r2SCAN gives Sc4PAsBi2 (P2/m, No. 10) (under 1.5 GPa pressure) a D(E) averaged from about 0.2 eV below to about 0.2 eV above E_F of 0.220 states/eV per atom.